First-principles data

Ir (iridium) in Fm-3m, cleavage through a sheet of Ti on Ir sites in the (111) plane, Ti coverage 3.91 atoms nm⁻² or 1 per 4 primitive 1×1 cells, no net cell charge, cleavage through a 2.22 Å interlayer gap / r2SCAN meta-GGA (remark: this method missed its lab check) / E_seg per Ti atom (bulk → relaxed cleavage surface, negative values weaken cohesion): 0.43 eV / relative change in relaxed cleavage energy compared with the pristine crystal: 5.4 %